compound & space group & case & functional & remark & result \\
\hline
Y$_5$InAl$_4$ & P4/mmm, no. 123 & - & SOGGA & - & density of electronic states g(E) within roughly 0.2 eV on either side of the Fermi level 0.382 states/eV per atom \\
Hf2NbS3Te3 & P3m1 & Bi substituting for Nb, 1 in 4 & optB86b-vdW & - & density of electronic states g(E) within roughly 0.4 eV on either side of the Fermi level 0.368 states/eV per atom \\
ScZrRuCo & P4mm, no. 99 & (110) surface, film thickness 4.5 Å & PBEsol & - & density of electronic states g(E) within roughly 0.2 eV on either side of the Fermi level 0.848 states/eV per atom \\
Zr2Co2Al & Immm & - & SevenNet-l3i5 (machine-learned potential) & - & ΔH$_f$ -0.50 eV atom⁻¹ \\
inverse Heusler Mn2CoGa & F-43m & Al substituting for Co, 1 in 8 & r²SCAN & doubtful & energy of substitution 0.58 eV \\
Rb$_2$VF$_2$Cl$_4$ & C2/m, no. 12 & - & PBEsol & - & theoretical HOMO-LUMO gap 0.387 eV \\
V$_8$Rh & I4/mmm, no. 139 & iron replacing vanadium ($\mathrm{Fe_{V}}$) (next to 8 V), sublattice concentration 1/24 & r²SCAN & - & lattice constant a 8.884 Å; c-axis lattice parameter 2.978 Å; mean distance between the dopant and its 8 nearest neighbours 2.534 Å; change in average atomic volume -1.132 % \\
Sc$_6$ZnBi$_2$ & P-62m, no. 189 & (10-10) surface, film thickness 13.5 Å & PBEsol & - & surface energy σ 1.14 J m⁻² \\
Cu$_3$AgIn$_4$Te$_8$ & Cm, no. 8 & - & PBEsol & - & ΔH$_f$ -0.18 eV atom⁻¹ \\
calcium metagermanate perovskite & Pnma, no. 62 & phosphorus replacing oxygen (PO) (4-fold site), sublattice concentration 1/24 & HSE06 & - & lattice constant a 5.360 Å; cell parameter along the b axis 7.568 Å; c-axis lattice parameter 5.354 Å; mean distance between the dopant and its 2 nearest neighbours 2.214 Å; change in average atomic volume 5.135 % \\
MgLaIrGe$_2$ & I-4m2, no. 119 & (100) surface, film thickness 6.2 Å & r²SCAN & - & average nearest-neighbour interatomic distance 2.643 Å; film thickness measured between the outermost atomic centers 4.881 Å; min. internuclear distance 2.460 Å \\
Zr$_4$Zn$_2$S & C2/m, no. 12 & - & PET-OMat-S (machine-learned potential) & - & bulk modulus B 107 GPa \\
Gd$_2$Co$_2$BC$_3$ & P1, no. 1 & - & r²SCAN & doubtful & ΔH$_f$ -0.39 eV atom⁻¹ \\
LiSrCrF$_6$ & P312, no. 149 & neutral chromium self-interstitial ($\mathrm{Cr_{i}}$), calculated in a cell of 27 atoms & PBEsol & - & net spin magnetic moment per cell 15 Bohr magnetons; largest single-site spin moment (m$_{max}$) 2.861 Bohr magnetons \\
Zr$_3$TeSe$_5$ & Cm, no. 8 & - & r²SCAN+rVV10 & - & lattice constant a 14.31 Å; cell parameter along the b axis 3.824 Å; c-axis lattice parameter 9.185 Å; ρ$_{calc}$ 5.479 g/cm^3; average nearest-neighbour interatomic distance 2.701 Å; average nearest-neighbor distance around Te (CN = 3) 2.906 Å \\
Mo$_3$Ru & Pm-3n, no. 223 & cobalt replacing ruthenium (CoRu), 25% Co-doped & MGGAC & - & density of electronic states g(E) within roughly 0.4 eV on either side of the Fermi level 0.972 states/eV per atom; spin polarization near the Fermi level -0.17 %; net spin magnetic moment per cell 3.536 Bohr magnetons; largest single-site spin moment (m$_{max}$) 1.940 Bohr magnetons \\
Al$_3$B$_2$As$_5$ & Imm2, no. 44 & (100) surface, film thickness 3.7 Å & PET-OMat-S+D3(BJ) (machine-learned potential) & - & surface energy σ 0.83 J m⁻² \\
Co3Pt2Cu3 & Pmmm & - & PBEsol & - & density of electronic states g(E) within roughly 0.4 eV on either side of the Fermi level 1.119 states/eV per atom; spin polarization near the Fermi level -67.46 %; largest single-site spin moment (m$_{max}$) 1.843 Bohr magnetons \\
CuPd$_5$In$_2$SnSb & Pm, no. 6 & - & MACE-MPA-0 (machine-learned potential) & - & cell volume per atom 19.3 Å³/atom \\
Sc3Rh2Cu & P2/m & - & r²SCAN & - & density of electronic states g(E) within roughly 0.4 eV on either side of the Fermi level 0.555 states/eV per atom \\
ZrCoSi & Pnma, no. 62 & (001) surface, film thickness 17.6 Å & r²SCAN+SOC & doubtful: it includes the strain energy of another functional's geometry & surface energy σ 2.68 J m⁻² \\
Ca3Ag2Al7 & R-3m & - & r²SCAN-L & doubtful: it includes the strain energy of another functional's geometry & ΔH$_f$ -0.33 eV atom⁻¹ \\
α-dipotassium tetrabromozincate & - & neutral zinc-site vacancy (VZn), calculated in a cell of 28 atoms & PBEsol & - & largest displacement of a host atom 1.777 Å \\
TiTa2Nb6 & C2/m & neutral Ti vacancy, 36-atom cell, from the pure elements & PET-OMat-S (machine-learned potential) & - & formation energy E$_f$ 2.66 eV \\